{"compound": "(010)-oriented monoclinic HfO2 between two (001)-oriented TiN electrodes", "system": "Ti atom (bonded to 1 O at 2.04 Å, 1 C at 2.07 Å and 4 N at 2.08 to 2.26 Å; bonded to the added C; in the electrode's outer plane) at C on N's site (in the electrode's outer plane) in a stack", "method": "r²SCAN ΔSCF", "remark": "atoms' shifts narrowly missed their lab check; one small model of the interface; the stack has a lower, rebuilt form", "core-level Ti 2p binding-energy shift (relative to the same atom without the defect) [eV]": -0.08}
{"compound": "vanadium (V)", "space_group": "Im-3m, cubic", "system": "Cl at a vacancy trap site, nearest neighbors of Cl: 10 V", "method": "r²SCAN", "remark": "run without spin, though r2SCAN would give the crystal moments", "shortest Cl-V distance [Å]": 2.29, "distance of Cl from the nearest ideal V site (a vacated one) [Å]": 0.55}